DFT results

cyclo-C(CH2CH3)CHCH(O)CHCH adsorbed on Ru(10-11) | rev-vdW-DF2 | q_Bader(ads): -0.92 e | Δφ on adsorption at 0.93 nm² per adsorbate: -0.98 eV | highest harmonic wavenumber of the adsorbate: 3054 cm-1
B2H6 adsorbed on bare β-Ga2O3(010), coverage 0.73 per nm², intact | r²SCAN+rVV10 (remark: the surface is metastable, as it has a lower form; at best metastable, as a reacted form is lower in r2SCAN+rVV10) | total Bader charge summed over the adsorbate atoms, net of nuclear charge: 0.08 e | vacuum level shift upon adsorption: -0.52 eV
Ru(CH2C(CH)CH2)(CO)3 adsorbed on Ru/Si-terminated CsCl-type RuSi(110) | rev-vdW-DF2 | q_Bader(ads): -1.44 e | Δφ on adsorption at 1.7 nm² per adsorbate: 0.12 eV | highest harmonic wavenumber of the adsorbate: 3109 cm-1
MoCl5 adsorbed on TiN(111), with a full layer of NH in the places of the next N, coverage 1.08 per nm², intact | r²SCAN+rVV10 (remark: an idealized termination) | total Bader charge summed over the adsorbate atoms, net of nuclear charge: -0.87 e | ΔWF on adsorption: 3.03 eV | absolute net spin population of the adsorbate from Hirshfeld analysis: 2.01 μB
BF3 on an otherwise clean W(110) surface, coverage 0.88 per nm², intact | r²SCAN+rVV10 | total Bader charge summed over the adsorbate atoms, net of nuclear charge: -0.86 e | ΔWF on adsorption: 0.04 eV
HfCp2Cl2 adsorbed on bare α-MoO3(010), coverage 0.77 per nm², intact | r²SCAN+rVV10 (remark: the gap nearly closes, so it's sensitive to the cell and method) | total Bader charge summed over the adsorbate atoms, net of nuclear charge: 0.09 e | vacuum level shift upon adsorption: -0.35 eV
thiophene adsorbed on amorphous Al2O3 with 7.2 OH per nm², coverage 0.90 per nm², intact | r²SCAN+rVV10 (remark: one small patch, and a learned potential made the glass; the surface is metastable, as it has a lower form; a bond of the surface opens) | total Bader charge summed over the adsorbate atoms, net of nuclear charge: 0.03 e | vacuum level shift upon adsorption: 0.00 eV
adsorbed CH2CCH on Si-terminated CoSi2(111) | rev-vdW-DF2 | q_Bader(ads): -1.95 e | Δφ on adsorption at 1.12 nm² per adsorbate: -0.34 eV | highest harmonic wavenumber of the adsorbate: 3031 cm-1
CHCC adsorbed on θ-CuAl2(001) with Al termination | rev-vdW-DF2 (remark: the surface itself rearranges) | q_Bader(ads): -2.35 e | Δφ on adsorption at 1.46 nm² per adsorbate: 0.05 eV | highest harmonic wavenumber of the adsorbate: 3004 cm-1
H2O on the clean, siloxane-closed (0001) surface of α-quartz SiO2, coverage 0.70 per nm², intact | r²SCAN+rVV10 | total Bader charge summed over the adsorbate atoms, net of nuclear charge: 0.00 e | vacuum level shift upon adsorption: 0.05 eV
Mo((CH3)3CN)(NH) adsorbed on Mo/N-terminated β-Mo2N(001) | rev-vdW-DF2 (remark: the program warned about an electronic state) | q_Bader(ads): -0.82 e | Δφ on adsorption at 1.08 nm² per adsorbate: -0.59 eV | highest harmonic wavenumber of the adsorbate: 3432 cm-1
CF2 on the hydroxylated (111) surface of cubic bixbyite Y2O3, 3.1 bridging OH nm⁻², coverage 0.52 per nm², intact | r²SCAN+rVV10 (remark: at best metastable, as a reacted form is lower in r2SCAN+rVV10) | total Bader charge summed over the adsorbate atoms, net of nuclear charge: -0.25 e | vacuum level shift upon adsorption: 0.37 eV
CHCHCH adsorbed on the Mo (110) facet | rev-vdW-DF2 | q_Bader(ads): -1.57 e | Δφ on adsorption at 1.12 nm² per adsorbate: -0.38 eV | highest harmonic wavenumber of the adsorbate: 2957 cm-1
CCHCH2O adsorbed on the Co (0001) facet | rev-vdW-DF2 | q_Bader(ads): -1.08 e | Δφ on adsorption at 0.85 nm² per adsorbate: -0.73 eV | highest harmonic wavenumber of the adsorbate: 3042 cm-1
Ir(cyclo[C(CHCH3)CHCHCHCH])(chd) adsorbed on Ir(111), chd: 1,3-cyclohexadiene | rev-vdW-DF2 | q_Bader(ads): -0.07 e | Δφ on adsorption at 1.61 nm² per adsorbate: -1.41 eV | highest harmonic wavenumber of the adsorbate: 3066 cm-1
atomic Cl adsorbed on bare Ge(111), with adatoms and rest atoms (2×2), coverage 0.60 per nm² | r²SCAN+rVV10 (remark: the gap nearly closes, so it's sensitive to the cell and method) | total Bader charge summed over the adsorbate atoms, net of nuclear charge: -0.58 e | vacuum level shift upon adsorption: 0.14 eV | absolute net spin population of the adsorbate from Hirshfeld analysis: 0.00 μB
Hf(NMe2)4 adsorbed on bare rutile TiO2(110), coverage 0.87 per nm², intact | r²SCAN+rVV10 (remark: partly dissociated, with a bond stretched by over 18%; the gap nearly closes, so it's sensitive to the cell and method; at best metastable, as a reacted form is lower in r2SCAN+rVV10) | total Bader charge summed over the adsorbate atoms, net of nuclear charge: 0.45 e | vacuum level shift upon adsorption: -0.95 eV
CCH2CHC adsorbed on Rh(211) | rev-vdW-DF2 | q_Bader(ads): -0.52 e | Δφ on adsorption at 1.07 nm² per adsorbate: -0.44 eV | highest harmonic wavenumber of the adsorbate: 2987 cm-1
EtI adsorbed on amorphous HfO2 with 6.7 OH per nm², coverage 0.84 per nm², intact | r²SCAN+rVV10 (remark: one small patch, and a learned potential made the glass) | total Bader charge summed over the adsorbate atoms, net of nuclear charge: 0.03 e | vacuum level shift upon adsorption: -0.15 eV
Mo(NMe2)4 adsorbed on Si(100)-(2×1), with one Cl on each dimer atom, coverage 0.85 per nm², intact | r²SCAN+rVV10 (remark: the gap nearly closes, so it's sensitive to the cell and method) | total Bader charge summed over the adsorbate atoms, net of nuclear charge: 0.48 e | vacuum level shift upon adsorption: -2.12 eV | absolute net spin population of the adsorbate from Hirshfeld analysis: 0.54 μB
CHCC on Ni/Si-terminated NiSi(111) | rev-vdW-DF2 | q_Bader(ads): -2.94 e | Δφ on adsorption at 1.16 nm² per adsorbate: -0.12 eV | highest harmonic wavenumber of the adsorbate: 2968 cm-1
Mo(C6H6)2/hydroxylated m-ZrO2(-111), bridging OH density 4.5 nm⁻², coverage 0.75 per nm², intact | r²SCAN+rVV10 | total Bader charge summed over the adsorbate atoms, net of nuclear charge: 0.04 e | vacuum level shift upon adsorption: -0.52 eV
NH2 adsorbed on bare Cu2O(111), coverage 0.81 per nm², intact | r²SCAN+rVV10 (remark: distant slab atoms move, so it may depend on the cell's size; the surface is metastable, as it has a lower form) | total Bader charge summed over the adsorbate atoms, net of nuclear charge: -0.39 e | vacuum level shift upon adsorption: -0.28 eV | absolute net spin population of the adsorbate from Hirshfeld analysis: 0.16 μB
CH3NC(CH3)N adsorbed on Sc/Si-terminated ScSi(010) (axes c < a < b) | rev-vdW-DF2 (remark: the program warned about an electronic state) | q_Bader(ads): -1.25 e | Δφ on adsorption at 1.16 nm² per adsorbate: 0.17 eV | highest harmonic wavenumber of the adsorbate: 3052 cm-1